trigonal ordered K$_{0.5}$Na$_{0.5}$CuSe [P$\bar{3}$m1]; optB88-vdW; bulk elastic modulus: 41 GPa
orthorhombic ordered Y$_2$Al$_{0.5}$Ga$_{0.5}$Sn$_2$ [Pmmn], 2 + 2 superlattice; r2SCAN; average nearest-neighbor distance around Al (CN = 8): 3.059 Å
rhombohedral NaLiPbGeBr$_6$ [R3]; PET-OMat-S (machine-learned potential); cell volume per atom: 32.5 Å^3/atom
tetragonal ordered MnCo$_2$Si$_{0.5}$Ge$_{0.5}$ [P4/nmm], 2 + 2 superlattice; PBEsol; crystal density: 8.410 g cm⁻³; mean nearest-neighbour distance: 2.418 Å; unit-cell parameter a: 3.962 Å; unit cell dimension c: 11.23 Å; average nearest-neighbor distance around Si (CN = 8): 2.409 Å; average nearest-neighbor distance around Ge (CN = 8): 2.447 Å
ScWFe [Imma]; r2SCAN (remark: doubtful); cell volume per atom: 16.3 Å^3/atom
tetragonal MoPt$_2$ [I4/mmm]; HSE06; elastic constant C$_{33}$: 442.1 GPa; elastic constant C$_{44}$: 122.7 GPa; Poisson's ratio from the Hill-averaged bulk and shear moduli: 0.304; polycrystalline longitudinal sound velocity: 5.048 km s⁻¹; aggregate shear-wave velocity V$_S$: 2.680 km s⁻¹; θ$_D$ from elastic constants: 361.7 K
tetragonal Rh$_4$Cu [I4/mmm]; PBEsol; cell volume per atom: 13.1 Å^3/atom
Zr6Ge2N [P-31m]; r2SCAN; cell volume per atom: 20.5 Å^3/atom
Mo2W2Ir2PtAg [Pmm2], 1 + 1 superlattice; SevenNet-0 (machine-learned potential); bulk elastic modulus: 314 GPa
triclinic ordered IrSnSe$_{0.5}$S$_{0.5}$ [P$\bar{1}$], 4 + 4 superlattice; r2SCAN+SOC; formation energy per atom: -0.47 eV atom⁻¹
DyCuOSe [P4/nmm]; r2SCAN; cell volume per atom: 16.5 Å^3/atom
rhombohedral ScSbIn$_2$O$_6$ [R3], 1 + 1 superlattice; MACE-MPA-0 (machine-learned potential); formation energy per atom: -2.04 eV atom⁻¹
trigonal Mn$_2$Al$_4$GaGe [P$\bar{3}$m1], 2 + 2 superlattice; PBEsol; cell volume per atom: 14.3 Å^3/atom
Cr2Co2SiGe [P-3m1], 4 + 4 superlattice; LAK (remark: doubtful: it includes the strain energy of another functional's geometry); formation energy per atom: 0.08 eV atom⁻¹
HfZrNb2 [Cmm2]; HSE06; density of states N(E) averaged over approximately E$_F$ ± 0.4 eV: 1.091 states/eV per atom
trigonal CMo$_2$ [P$\bar{3}$m1]; MS2; density of states N(E) averaged over approximately E$_F$ ± 0.4 eV: 0.535 states/eV per atom
tetragonal MgSe [P4$_2$/mnm]; r2SCAN; cell volume per atom: 27.3 Å^3/atom
Cu2CrSbTe4 [R-3m], 1 + 1 superlattice; r2SCAN; magnetization M: 0.38 μ_B/atom
lithium niobate-type ZnGeO$_3$; r2SCANh; strong optical absorption onset E$_{onset}$ at 10 μm⁻¹: 4.893 eV; reflectivity R(λ = 589 nm): 10.96 %; refractive index at 589 nm: 1.990; optical extinction coefficient at a wavelength of 589 nm: 0.000; refractive index at 193 nm: 2.235; optical extinction coefficient at a wavelength of 193 nm: 0.307
Pt3Al [Pm-3m]; r2SCAN; density of states N(E) averaged over approximately E$_F$ ± 0.4 eV: 0.568 states/eV per atom
orthorhombic Ga [Cmcm]; r2SCAN+D3(BJ); density of states N(E) averaged over approximately E$_F$ ± 0.4 eV: 0.316 states/eV per atom
CoIrNiPtCu6 [P1], 2 + 2 superlattice; PBEsol; density of states N(E) averaged over approximately E$_F$ ± 0.4 eV: 0.709 states/eV per atom; degree of spin polarisation around E$_F$: -25.55 %; largest on-site spin moment: 1.408 Bohr magnetons
Ni2TeS6 [P-31m]; r2SCAN; density of states N(E) averaged over approximately E$_F$ ± 0.4 eV: 0.524 states/eV per atom
monoclinic InAl$_2$NAsP [Pc], 2 + 2 superlattice; EV93 (remark: doubtful: so small a gap may close between the k-points); strong optical absorption onset E$_{onset}$ at 10 μm⁻¹: 2.623 eV; reflectivity R(λ = 589 nm): 26.53 %; refractive index at 589 nm: 3.097; optical extinction coefficient at a wavelength of 589 nm: 0.273; refractive index at 193 nm: 1.810; optical extinction coefficient at a wavelength of 193 nm: 2.414